First-principles data

formula, symmetry, case, functional, remark, result
Ti6O, P-31m, -2% uniaxial strain along [11-20], DFT-PBEsol, -, lowest optical phonon at the zone centre (negative if imaginary) 141.8 cm⁻¹
ZrHfO, "P3m1, No. 156", -, DFT-PBEsol, -, lowest optical phonon at the zone centre (negative if imaginary) 101.0 cm⁻¹
Zr₂HfO₆, "Cm, No. 8", -, DFT-PBEsol, -, lowest optical phonon at the zone centre (negative if imaginary) 98.71 cm⁻¹; mean electronic relative permittivity 4.595; long-wavelength refractive index (mean over directions) 2.144
trigonal Se, "P3₁21, No. 152", -, r²SCAN+D3(BJ), doubtful: it relaxed to a cell whose proportions differ from the given one's by over 8%, lowest optical phonon at the zone centre (negative if imaginary) 106.5 cm⁻¹
SnCd₄Se₅, "I4/mmm, No. 139", constrained to the Cd₄SnS₅ lattice, DFT-r2SCAN, -, lowest optical phonon at the zone centre (negative if imaginary) 34.57 cm⁻¹
AgKSe, "P4/nmm, No. 129", strained +5.4% in shear between [001] and [110], DFT-HSE06, -, lowest optical phonon at the zone centre (negative if imaginary) 50.18 cm⁻¹
HfYGe, "P4/nmm, No. 129", -, DFT-HSE06, -, lowest optical phonon at the zone centre (negative if imaginary) 108.2 cm⁻¹
B2 PdAl, Pm-3m, -1.2% biaxial strain in the (001) plane, EAM (force field), -, lowest optical phonon at the zone centre (negative if imaginary) 201.4 cm⁻¹
Al₃Co₈C, "P422, No. 89", -, DFT-r2SCAN, -, lowest optical phonon at the zone centre (negative if imaginary) -53.34 cm⁻¹
W3Mo2Ru, P4/mmm, -, DFT-PBEsol, -, lowest optical phonon at the zone centre (negative if imaginary) 94.25 cm⁻¹
ordered Mg₀.₂₅Cd₀.₅Zn₀.₂₅Se, "Amm2, No. 38", -, DFT-PBEsol, -, lowest optical phonon at the zone centre (negative if imaginary) 35.07 cm⁻¹
PbAl₄Co₅, "P4/mmm, No. 123", -, DFT-PBEsol, -, lowest optical phonon at the zone centre (negative if imaginary) 45.69 cm⁻¹